Calculated properties

scalar-relativistic MP2 predicts that a pair of neutral Be atoms in vacuum (lowest electronic state found, spin-unrestricted) (remark: unlike r2SCAN's) has a net number of unpaired electrons at 1.8 Å of 0.00.

scalar-relativistic CCSD(T) gives an isolated neutral F–I atom pair (lowest electronic state found, relative to the separate atoms) (remark: not checked against measurements) an energy relative to the separated atoms at R = 1.8 Å of -2.800 eV.